DFT results

Within HSE12, the (110) surface of MgRuNiAl (space group F-43m) (16.8 Å film) (remark: doubtful) is found to have a density of states within about 0.2 eV of the Fermi level of 0.312 states/eV per atom.
A (101)-oriented film of GdCo₂B₂ (≈10 Å thick, Co → Ir substitution at the outermost Co sites) was studied in HSE06 hybrid DFT, where its density of states within about 0.2 eV of the Fermi level equals 0.232 states/eV per atom, its spin polarisation near the Fermi level equals 37.91 % and its largest spin moment on one atom equals 7.096 μB.
Within HISS, the (101) surface plane of Sc₅Ru₄Rh (space group P4/mmm, tetragonal) (9.3 Å slab) is found to have a density of states within about 0.2 eV of the Fermi level of 0.524 states/eV per atom.
Ti₃Co₂Ga₃ (space group P6̄2m, hexagonal) was studied in vdW-DF3-opt2, where its density of states within about 0.2 eV of the Fermi level equals 0.512 states/eV per atom.
A (101̄0)-oriented film of Pd₂Ga₂Al (around 11 Å in thickness, indices relative to the ordered structure's axes) was studied in WC, where its density of states within about 0.2 eV of the Fermi level equals 0.395 states/eV per atom.
Within DFT (PBEsol), Y4N3 (space group R-3m) is found to have a density of states within about 0.2 eV of the Fermi level of 0.223 states/eV per atom.
Fe₄PtPd₂Ni₃ (space group P4mm, tetragonal) was studied in DFT (PBEsol), where its density of states within about 0.2 eV of the Fermi level equals 0.845 states/eV per atom, its spin polarisation near the Fermi level equals -46.77 %, its shear modulus (Hill average) equals 92.15 GPa, its Young's modulus (Hill average) equals 241.8 GPa, its elastic constant C11 equals 389.9 GPa and its elastic constant C12 equals 90.01 GPa.
The (0001) surface plane of Ag₄In (space group R3̄m, rhombohedral) (11.7 Å slab) was studied in HSE06 hybrid DFT (remark: doubtful), where its density of states within about 0.2 eV of the Fermi level equals 0.266 states/eV per atom.
Within DFT (PBEsol), the (010) surface plane of La₄BBrCl₄ (space group C2/m, monoclinic) (8.2 Å slab) is found to have a density of states within about 0.2 eV of the Fermi level of 0.599 states/eV per atom.
The (110) surface of Hf3Ti2N5 (space group I4/mmm) (8.8 Å film) was studied in DFT (PBEsol) (remark: doubtful), where its density of states within about 0.2 eV of the Fermi level equals 0.454 states/eV per atom.
Within DFT (PBEsol), the (010) surface plane of Ti₄CuSi₄ (space group C2/m, monoclinic) (3.6 Å slab) is found to have a density of states within about 0.2 eV of the Fermi level of 1.159 states/eV per atom.
Within r2SCAN meta-GGA, a (101̄0)-oriented film of SrMgAg₂Ga₂ (slab thickness of about 12 Å) (remark: doubtful) is found to have a density of states within about 0.2 eV of the Fermi level of 0.503 states/eV per atom.
The (112̄0) surface plane of Hf₂PdNi₃Al₂ (space group P3m1, trigonal) (6.1 Å slab) was studied in HSE06 hybrid DFT, where its density of states within about 0.2 eV of the Fermi level equals 0.567 states/eV per atom.
Within DFT (PBEsol), the (010) surface plane of La₂CoPtGe₄ (space group Amm2, orthorhombic) (4.3 Å slab) is found to have a density of states within about 0.2 eV of the Fermi level of 0.595 states/eV per atom.
A (0001)-oriented film of RuIr₂Co₂ (film thickness ~10 Å, plane indexed on the ordered lattice, Cu replacing the outermost Ir atoms) was studied in PBEsol+SOC, where its density of states within about 0.2 eV of the Fermi level equals 1.091 states/eV per atom, its largest spin moment on one atom equals 1.134 μB and its largest orbital moment on one atom, in size equals 0.072 μB.
A sheet of PtTa2Se6 (space group C2/m) (2 layers) was studied in optB88-vdW, where its density of states within about 0.2 eV of the Fermi level equals 0.163 states/eV per atom.
The (001) surface plane of Ba₂AgO₄ (space group I4/mmm, tetragonal) (19.3 Å slab) was studied in r2SCAN+rVV10, where its density of states within about 0.2 eV of the Fermi level equals 0.153 states/eV per atom.
Pt3Cu7 (space group C2/m) was studied in r2SCAN meta-GGA, where its density of states within about 0.2 eV of the Fermi level equals 0.392 states/eV per atom.
Within r2SCAN meta-GGA, the (010) surface plane of NbW₃Mo₈ (space group Cmmm, orthorhombic) (9.4 Å slab) is found to have a density of states within about 0.2 eV of the Fermi level of 0.675 states/eV per atom.
Within DFT-LDA, the (100) surface of YCuBi2 (space group P4/nmm) (9.0 Å film) is found to have a density of states within about 0.2 eV of the Fermi level of 0.456 states/eV per atom.
The (0001) surface plane of La₂Pd₆Zn (space group P3̄m1, trigonal) (11.7 Å slab) was studied in DFT (PBEsol), where its density of states within about 0.2 eV of the Fermi level equals 0.193 states/eV per atom.
SmCoSb₂ (space group P4/nmm, tetragonal) was studied in PBEsol+U, where its density of states within about 0.2 eV of the Fermi level equals 0.675 states/eV per atom, its spin polarisation near the Fermi level equals 36.28 % and its largest spin moment on one atom equals 5.627 μB.
Within HISS, the (110) surface of Co2ZnGe (space group P4/mmm) (4.0 Å film) is found to have a density of states within about 0.2 eV of the Fermi level of 0.247 states/eV per atom, a spin polarisation near the Fermi level of 20.23 % and a largest spin moment on one atom of 1.955 μB.
The (100) surface plane of MgSnP (space group P4/nmm, tetragonal) (8.8 Å slab) was studied in r2SCAN meta-GGA (remark: doubtful), where its density of states within about 0.2 eV of the Fermi level equals 0.294 states/eV per atom.
Within rVV10+SOC, the (100) surface plane of BaGa (space group I4/mmm, tetragonal) (7.3 Å slab) is found to have a density of states within about 0.2 eV of the Fermi level of 1.033 states/eV per atom.
Within r2SCAN meta-GGA, the (110) surface plane of Li₂PtAl (space group F4̄3m, cubic) (10.6 Å slab) is found to have a density of states within about 0.2 eV of the Fermi level of 0.329 states/eV per atom.
Within MS-PBEl, the (110) surface plane of NbWMo₂ (space group F4̄3m, cubic) (9.0 Å slab) (remark: doubtful) is found to have a density of states within about 0.2 eV of the Fermi level of 0.711 states/eV per atom.
Within BEEF-vdW, a (101̄0)-oriented film of Fe₃Ga (slab thickness of about 13 Å) is found to have a density of states within about 0.2 eV of the Fermi level of 0.783 states/eV per atom, a spin polarisation near the Fermi level of -34.86 % and a largest spin moment on one atom of 2.443 μB.
The (100) surface plane of ThAu₂Si₂ (space group I4/mmm, tetragonal) (6.5 Å slab) was studied in MS0, where its density of states within about 0.2 eV of the Fermi level equals 0.522 states/eV per atom.
The (100) surface plane of SrAuAs (space group I4₁md, tetragonal) (8.8 Å slab) was studied in r2SCAN meta-GGA, where its density of states within about 0.2 eV of the Fermi level equals 0.338 states/eV per atom.
The (100) surface plane of CaPd₂Zn₂ (space group I4/mmm, tetragonal) (4.1 Å slab) was studied in HSE06 hybrid DFT, where its density of states within about 0.2 eV of the Fermi level equals 0.329 states/eV per atom.
Within MVS, the (010) surface plane of IrPdSi₂ (space group Pmc2₁, orthorhombic) (12.1 Å slab) is found to have a density of states within about 0.2 eV of the Fermi level of 0.189 states/eV per atom.